Simulation summary

Crystal & Symmetry & Theory & Net moment [μB/atom] \\
\hline
SrMnNiGe2 & C2 & HSE06 hybrid DFT & 0.9 \\